Calculated properties

tetragonal P4mm PbTiO3(001) ferroelectric capacitor with Ir(001) electrodes under short-circuit boundary conditions, 16 cation planes thick, TiO2 bottom and PbO top terminations, fcc Ir coherently strained to the film, atomically sharp monodomain model, downward polarization (away from the top interface) by LDA on r2SCAN+rVV10 geometries (remark: not checked against measurements; carriers spilled into the film in r2SCAN+rVV10, so barriers and fields reflect a pinned band edge, not the interface) → out-of-plane E-field in the film (negative if depolarizing) -3.3 MV/cm
shorted capacitor of tetragonal (P4mm) BaTiO3 (001) on SrO-ended SrRuO3(001) and under TiN(001), 17 cation planes thick, ending in TiO2, cubic perovskite SrRuO3 and rock-salt TiN strained to fit the film, abrupt single-domain model, polarized away from the top interface, reached by spontaneous reversal from the opposite polarity by TASK on r2SCAN+rVV10 geometries (remark: not checked against measurements; the top electrode is strained by up to 6.1%; sensitive to spin; carriers spilled into the film in r2SCAN+rVV10, so barriers and fields reflect a pinned band edge, not the interface) → out-of-plane E-field in the film (negative if depolarizing) 0.4 MV/cm
a shorted capacitor of wurtzite Al0.67Sc0.33N (0001) between Ti-ended TiN(111) electrodes, 8 cation planes thick, ordered alloy with zigzag chains of the rarer cation, rock-salt TiN strained to fit the film, abrupt single-domain model, with Ru in place of the metal of the electrode's first plane at its top interface, polarized away from the top interface by TASK on r2SCAN+rVV10 geometries (remark: not checked against measurements; the electrode is strained by up to 5.6%; an electrode reconstructed) → out-of-plane E-field in the film (negative if depolarizing) -0.4 MV/cm
a shorted capacitor of polar (Pca21) Hf0.5Zr0.5O2 (111) between Rh(111) electrodes, 6 cation planes thick, ordered alloy, fcc Rh strained to fit the film, abrupt single-domain model, polarization counted from cubic fluorite, with 1/2 N added for each outermost cation at its top interface, polarized away from the top interface by RPBE on r2SCAN+rVV10 geometries (remark: not checked against measurements) → out-of-plane E-field in the film (negative if depolarizing) -3.0 MV/cm